At the r2SCAN + SOC level, Sc3Co4Al (Pmmm) shows a magnetocrystalline anisotropy K of 0.14 MJ/m³ and a magnetic anisotropy energy (MAE) of 0.024 meV per magnetic atom.

At the DFT (r2SCAN) level, Hf2AuGa3 (Cm) shows a convex hull distance ΔE_hull of 30 meV/atom.

According to r2SCAN+rVV10, LiTa3O8 (110) on a silica (001) [P4_32_12] substrate has an interfacial work of separation of 1.95 J m-2.

According to DFT (r2SCAN), Ir2HfAl (P4/mmm) has an absolute value of eQV_zz/h at the hafnium nucleus of 703 MHz and a highest ν_NQR(Hf) of 151 MHz.

According to DFT (r2SCAN), 2H-tantalum disulfide (P6_3/mmc) has an AFM ordering temperature (T_N) of 156 K, a magnetic ordering temperature in the mean-field approximation of 287 K, a Weiss constant θ of 66 K, a bandwidth of the spin-wave dispersion of 227 meV and a fastest spin-wave speed of 32 km/s.

According to HSE06 + SOC, electrons in Mg4TeSe2S (P-4m2) has a maximum PF/τ at 600 K of 5.3 ×10¹⁰ W/(m K² s).

At the r2SCAN with HSE06 band edges level, chlorine substituting for oxygen in ferroelectric lithium niobate (R3c) (at the chemical potential limit most favorable to the defect) (remark: further charges may be stable) shows an energy of formation for net charge +1 with the electron chemical potential at the VBM of -2.19 eV and an energy of formation for net charge 0 with the electron chemical potential at the VBM of 2.22 eV.

According to DFT (r2SCAN), RbSc(SeO3)2 (P6_3mc) has an rms vibrational amplitude of rubidium in the c direction at 298 K of 0.135 Å, an rms displacement of Rb perpendicular to c at 298 K of 0.126 Å, an rms vibrational amplitude of scandium in the c direction at 298 K of 0.125 Å, an rms displacement of Sc perpendicular to c at 298 K of 0.077 Å, an rms vibrational amplitude of selenium in the c direction at 298 K of 0.103 Å and an rms displacement of Se perpendicular to c at 298 K of 0.087 Å.

According to DFT (r2SCAN), CeSnOS2 (P4/nmm) has a 5p-projected electron count per Sn site in the occupied bands of 1.4, a DOS-weighted average of E − E_F over occupied Sn 5p states of -3.82 eV, a 2p-projected electron count per O site in the occupied bands of 4.6, a DOS-weighted average of E − E_F over occupied O 2p states of -4.20 eV, a 3p-projected electron count per S site in the occupied bands of 4.6 and a DOS-weighted average of E − E_F over occupied S 3p states of -3.09 eV.

At the hybrid DFT (HSE06) level, K3Zn2F9 (P-3m1) shows a theoretical bandgap of 0.12 eV.

According to r2SCAN + SOC, SrCo2Ga (R-3m) has a magnetocrystalline anisotropy K of -0.017 MJ/m³ and a magnetic anisotropy energy (MAE) of -0.0042 meV per magnetic atom.

At the r2SCAN + SOC level, V5Se4S4 (C2/m) shows a μ_orb of S (spins ∥ b) of 0.002 μ_B and an orbital contribution to the S magnetic moment with spins oriented along [0.51 0 1] of 0.000 μ_B.

According to r2SCAN+rVV10 shifted to the HSE06 gap, CsCl2 (I4/mmm) has an Abbe value of 6.2.

According to r2SCAN + SOC, FeCo2RhN (P4/mmm) has an orbital magnetic moment of rhodium with spins along the a axis of 0.095 μ_B.

At the r2SCAN+U shifted to the HSE06 gap level, FeV4O12 (P1) shows a n (λ = 589 nm, E at 13° to a) of 2.15, an index of refraction at 40° to the b-axis for a wavelength of 589 nm of 2.21 and a refractive index at 589 nm at 43° to the c axis of 2.38.

At the r2SCAN + SOC level, Sn2P2S6 (P21/c) shows an undoped Seebeck coefficient at 900 K of -491 uV/K.

According to HSE06 + SOC, p-type conduction in LaNb3O9 (P2_1/m) (remark: The holes are so heavy that they may hop rather than move in bands, which the calculation assumes) has a thermoelectric power (TEP) at room temperature with doping of 1e+21 per cubic centimetre of 195 uV/K.

According to BEEF-vdW, B2 TiCo has a volume of 13.4 A^3/atom.

At the DFT (r2SCAN) level, Ir2AuBe3 (P4/mmm) shows an absolute value of eQV_zz/h at the gold nucleus of 307 MHz and a highest ν_NQR(Au) of 154 MHz.

According to DFT (r2SCAN), gallium nitride covered by amorphous Al0.9Si0.1O0.34N0.8 (remark: a learned potential made the glass) has an insulator mass density ρ of 3.029 g/cm³ and an ε_inf (insulator) of 3.845.

According to r2SCAN with HSE06 band edges, Mo on V's site in wolframite-type InVO4 (P2/c) (in the growth that favours it most) (remark: further charges may be stable) has an energy of formation for net charge +1 with the electron chemical potential at the VBM of -2.48 eV and an energy of formation for net charge 0 with the electron chemical potential at the VBM of 0.26 eV.

According to hybrid DFT (HSE06), Ge on Al's site in TlAlGeS3 (P21/m) (remark: further charges may be stable) has a charge-state transition level (1+/1-) referenced to the VBM of 0.22 eV and a charge-state transition level (1+/1-) under the CBM of 0.89 eV.

At the DFT (r2SCAN) level, La4Ir2Sb (Cmcm) shows a minimum lanthanum–iridium bond distance d_min of 2.75 Å and a minimum lanthanum–antimony bond distance d_min of 3.24 Å.

At the r2SCAN with HSE06 band edges level, chlorine substituting for oxygen in Ca2ZnO3 (Cmc2_1) (8b lattice site, (x, y, z) = (0.15, 0.18, 0.51), growth limit where this defect forms most easily) (remark: further charges may be stable) shows an energy of formation for net charge +1 with the electron chemical potential at the VBM of -1.27 eV.

At the HSE06 + SOC level, Y2Ti2O5Se2 (I4/mmm) shows a S_a (undoped, 600 K) of 6 uV/K.

At the DFT (r2SCAN) level, In15Sn4Bi (P4/mmm) shows a convex hull distance ΔE_hull of 79 meV/atom.

According to r2SCAN with HSE06 band edges, interstitial tantalum in wolframite-type indium tantalate (at the chemical potential limit most favorable to the defect) (remark: further charges may be stable) has an energy of formation for net charge +2 with the electron chemical potential at the VBM of -1.99 eV.

According to r2SCAN + SOC, TaNbVO6 (P-31c) has an orbital moment μ_L of Ta with magnetisation parallel to [403] of -0.008 μ_B and an orbital moment μ_L of V with magnetisation parallel to [403] of -0.033 μ_B.

According to r2SCAN+rVV10 with HSE06 band edges, niobium substituting for vanadium in α-vanadium(V) oxide (at the chemical potential limit most favorable to the defect) has an energy of formation for net charge 0 with the electron chemical potential at the VBM of 0.72 eV.

According to DFT (r2SCAN), CsHgPO4 (Pnma) has an absolute value of eQV_zz/h at the mercury nucleus of 405 MHz and a highest ν_NQR(Hg) of 203 MHz.

According to r2SCAN + SOC, Mo3Fe (Cmmm) has an orbital magnetic moment of iron with spins along the a axis of 0.072 μ_B.

According to DFT (r2SCAN), Ag2CdO4 (I41/a) has a polaron mass for electrons of 2.9 m₀.